{"formula": "fluorinated α-Al2O3(0001) with 10.2 F/nm²", "case": "reaction AlCl2* + F* + SiCl4(g) → AlCl3* + SiFCl3(g) at a top Al atom (originally bonded to 3 F and 3 O), surface: rebuilt, cell area: 1.37 nm²", "xc": "r²SCAN+rVV10", "remark": "not checked against measurements; a state may be metastable; the starting site has a lower form; the surface has many rebuilt forms, and lower ones may exist", "energy of reaction for ligand uptake [eV]": 0.08}
{"formula": "the reaction Ru(Me-amd)(CO)* → Ru(CO)* + Me-amd* on Al-terminated RuAl(100)", "case": "Me-amd: N,N'-dimethylacetamidinate", "xc": "rev-vdW-DF2", "remark": "this method puts whole depositions too far uphill", "reaction energy for separately adsorbed reactants and products [eV]": 0.06}
{"formula": "gas-phase reaction Si(NMe2)3(NiPr2) → SiH(NMe2)3 + iPrN=CMe2", "xc": "ωB97M-V//PBE0-D3(BJ)", "remark": "not checked against measurements", "one-step activation enthalpy at 298 K [kJ/mol]": 309.9, "Gibbs free energy of activation at 298 K and 1 bar (one step) [kJ/mol]": 314, "Gibbs free energy of activation at 500 K and 1 bar (one step) [kJ/mol]": 316, "Gibbs free energy of activation at 700 K and 1 bar (one step) [kJ/mol]": 318}
{"formula": "low-density amorphous InGaZnO4 (5.24 g/cm³)", "case": "Zn atom (neighbours O at 1.89, 1.90 and 1.99 Å; nearest metal In at 3.30 Å; 2.07 Å from the defect) at an O vacancy (charge +2; the missing O was bonded to 1 Ga and 2 Zn; nearest metals Zn at 2.1 Å, Zn at 3.1 Å, Zn at 3.3 Å, Zn at 3.4 Å and In at 3.4 Å)", "xc": "r2SCAN meta-GGA", "remark": "not checked against measurements; a learned potential made the glass; includes a lasting rearrangement of the glass; without the cell's charged background, about 0.2 eV higher per unit of positive charge; with the core hole its sign may differ", "Zn 1s binding energy shift in the initial-state approximation, relative to the Zn mean in the pristine film [eV]": 1.43, "ΔEB(Zn 1s, initial state) with respect to the same site in the defect-free cell [eV]": 1.88}